Simulation summary

CuAlCr4Te8 in F-43m was studied in r²SCAN, where its modulus of rigidity equals 29 GPa and its elastic modulus equals 75 GPa.
K5Ir8B8 in I4/mmm was studied in r2SCAN+rVV10, where its net magnetization equals 0.00 μB per atom.
Within r2SCANh, Ga13Al14Ge2As27 in R3 is found to have a calculated band gap E_g of 1.34 eV.
Within r2SCAN+rVV10, Sc18GeTe28 in R3 is found to have a ρ of 5.23 g/cc, a formation energy with respect to competing phases of 52 meV atom⁻¹ and a cohesive energy of the solid of 4.52 eV per atom.
The (110) surface plane of CuTa2O6 in Immm was studied in r2SCAN+U, where its E_surf equals 1.15 J/m^2.
Within r²SCAN, Sc4SiS2 in Cmcm is found to have a modulus of rigidity of 52 GPa and an elastic modulus of 132 GPa.
MgCdSe2 in P-4m2 was studied in r²SCAN, where its volume equals 27.4 Å^3/atom.
Zr3As in Cmcm was studied in r²SCAN, where its volume equals 21.0 Å^3/atom.